Simulation summary

Task: estimate the DFT (r2SCAN) result for Ag substituting for Pt (site 1 of 4) in Pt2Cu (P3m1) (1 in 24).
Answer: density of states N(E) averaged over approximately E_F ± 0.4 eV 0.746 states/eV per atom

Task: estimate the hybrid DFT (HSE06) result for K substituting for Sr in SrY2Al9 (R-3m) (1 in 4).
Answer: substitution energy 1.44 eV

Q: What does DFT-PBEsol give for the (110) orthorhombic WRhPt3Ni surface (No. 63) (8.1 Å thin film)?
A: The surface formation energy is 2.55 J/m^2.

Q: What does DFT-PBEsol give for the (10-10) rhombohedral RuCoNi2 surface (No. 166) (4.4 Å thin film)?
A: The work function φ is 4.83 eV.

Q: What does MS1 give for antimony substituting for tellurium (next to 6 Pb) in rhombohedral Pb3SnSe2Te2 (No. 160) (1 out of 8) (remark: doubtful: it includes the strain energy of another functional's geometry)?
A: The substitution energy is 1.15 eV.

Q: What does hybrid DFT (HSE06) give for AlB2-type titanium diboride (No. 191)?
A: The density of states N(E) averaged over approximately E_F ± 0.4 eV is 0.112 states/eV per atom.

Q: What does DFT (LDA) give for oxygen substituting for boron in Cr23C6-type Fe23B6 (1 out of 6) (remark: doubtful: it includes the strain energy of another functional's geometry)?
A: The substitution energy is 0.39 eV.

Q: What does vdW-DF-cx give for monoclinic RbNaCuP (No. 11)?
A: The computed maximum gap around the Fermi energy is 0.846 eV and the computed occupied-unoccupied gap is 0.846 eV.

Q: What does DFT (r2SCAN) give for a neutral ruthenium antisite on the bismuth site (site 1 of 2) in rhombohedral NaRuBi2O6 (No. 146) (30-atom supercell, referenced to the pure elements)?
A: The formation enthalpy is 1.33 eV.

Task: estimate the hybrid DFT (HSE06) result for neutral interstitial beryllium in orthorhombic Sr2BeP2 (No. 36) (30 atoms per supercell).
Answer: computed maximum gap around the Fermi energy 0.494 eV and computed occupied-unoccupied gap 0.000 eV

Q: What does r2SCAN+rVV10 give for a neutral carbon vacancy defect (next to 3 Cr and 3 Ta) in trigonal TaCr3Al2C2 (No. 156) (32-atom supercell, referenced to the pure elements)?
A: The formation enthalpy is 1.44 eV.

Q: What does DFT (LDA) give for Bi substituting for Sb (site 3 of 3) in Sr2Pd3CuSb4 (P-4m2) (1 in 16)?
A: The density of states N(E) averaged over approximately E_F ± 0.4 eV is 0.399 states/eV per atom.

Q: What does DFT (r2SCAN) give for lead substituting for bismuth (4-fold site) in orthorhombic Ba2Pd4SbBi3 (No. 21) (1 out of 9)?
A: The lattice constant a is 6.903 Å, the lattice parameter b is 6.922 Å, the c-axis length is 10.89 Å, the mean dopant-site bond length (CN = 4) is 2.764 Å and the relative change in mean atomic volume is -0.170 %.

Q: What does MACE-MPA-0 (machine-learned potential) give for the (0001) rhombohedral ordered Ga0.5Al0.5P surface (No. 166) (12.9 Å thin film)?
A: The surface formation energy is 0.80 J/m^2.

Q: What does hybrid DFT (HSE06) give for the (110) tetragonal V4W3Cr surface (No. 123) (6.4 Å thin film) (remark: doubtful: it includes the strain energy of another functional's geometry)?
A: The surface formation energy is 3.36 J/m^2.

Task: estimate the hybrid DFT (HSE06) result for a neutral tin vacancy defect (4-fold site) in monoclinic MgZnSnO4 (No. 8) (28 atoms per supercell).
Answer: computed maximum gap around the Fermi energy 0.570 eV, computed occupied-unoccupied gap 0.000 eV, total spin magnetic moment of the cell 4 Bohr magnetons and maximum site-projected spin moment 0.726 Bohr magnetons

Task: estimate the DFT-PBEsol result for Bi substituting for Nb (site 3 of 3) in a sheet of Nb3ReSe8 (1 in 9).
Answer: work function φ 5.36 eV

Task: estimate the hybrid DFT (HSE06) result for a neutral S vacancy in Y4PtSe2S (P2/m) (32-atom cell, from the pure elements) (remark: doubtful: it includes the strain energy of another functional's geometry).
Answer: formation enthalpy 4.75 eV

Q: What does DFT (r2SCAN) give for the (110) surface of V5Cr4Ni (P4/mmm) (8.2 Å film)?
A: The surface formation energy is 2.98 J/m^2.

Task: estimate the r2SCAN+SOC result for the (110) tetragonal Y2ZnAl surface (No. 123) (5.0 Å thin film) (remark: doubtful: it includes the strain energy of another functional's geometry).
Answer: surface formation energy 1.18 J/m^2

Task: estimate the r2SCAN+D3(BJ)-ATM result for a neutral lanthanum vacancy defect in tetragonal LaIr2Zn2B (No. 123) (24 atoms per supercell).
Answer: density of states N(E) averaged over approximately E_F ± 0.4 eV 0.338 states/eV per atom

Q: What does DFT-PBEsol give for a neutral Si vacancy (next to 4 Si, 4 Ta and 4 Ti) in TaTi2Si3 (P2/m) (36-atom cell, from the pure elements)?
A: The formation enthalpy is 2.17 eV.

Q: What does MS1 give for a neutral oxygen vacancy defect (site 3 of 3) in triclinic V2AgO6 (No. 2) (36 atoms per supercell)?
A: The total spin magnetic moment of the cell is 2 Bohr magnetons and the maximum site-projected spin moment is 0.399 Bohr magnetons.

Q: What does hybrid DFT (HSE06) give for orthorhombic MnCu5Ge2 (No. 38) (remark: not the ground state)?
A: The density of states N(E) averaged over approximately E_F ± 0.4 eV is 0.213 states/eV per atom, the electron spin polarization in an energy window around E_F is -0.43 %, the maximum site-projected spin moment is 4.273 Bohr magnetons and the mixing energy relative to Mn3Ge and Cu3Ge in the P63/mmc structure is -17.50 meV/atom.

Task: estimate the rVV10 result for Sn3GeTe4 (Amm2) (remark: doubtful: it relaxed to a cell whose proportions differ from the given one's by over 8%).
Answer: density of states N(E) averaged over approximately E_F ± 0.4 eV 0.255 states/eV per atom and mixing energy relative to GeTe and SnTe in the I4/mmm structure 8.195 meV/atom

Task: estimate the DFT (LDA) result for a neutral Se vacancy (site 1 of 3) in Zn6SSe5 (Pmm2) (24-atom cell, from the pure elements) (remark: doubtful: it includes the strain energy of another functional's geometry).
Answer: formation enthalpy 4.09 eV

Q: What does BEEF-vdW give for orthorhombic CoGaSn (No. 46)?
A: The density of states N(E) averaged over approximately E_F ± 0.4 eV is 0.809 states/eV per atom.

Q: What does DFT-PBEsol give for the (11-20) hexagonal TaSnSe2 surface (No. 194) (5.1 Å thin film)?
A: The work function φ is 4.64 eV.

Q: What does DFT-PBEsol give for the (11-20) trigonal Co3AgCu2 surface (No. 156) (6.4 Å thin film)?
A: The work function φ is 4.49 eV.

Task: estimate the r2SCAN+SOC result for tetragonal Y2IrIn (No. 123) (remark: doubtful).
Answer: density of states N(E) averaged over approximately E_F ± 0.2 eV 0.429 states/eV per atom

Task: estimate the vdW-DF2 result for In4AlGaAs4Sb2 (C2/m).
Answer: computed bandgap 0.00 eV

Q: What does DFT (r2SCAN) give for antimony substituting for bismuth in cubic BaInBi4 (No. 216) (6.25% Sb-doped) (remark: doubtful: the cells may differ in a second way, such as a distortion that only some of them made, so their differences needn't come from the stated change)?
A: The power reflection coefficient at 589 nm is 60.33 %, the real part of the complex refractive index at 589 nm is 2.249, the extinction coefficient k at 589 nm is 3.481, the real part of the complex refractive index at 193 nm is 0.617 and the extinction coefficient k at 193 nm is 1.772.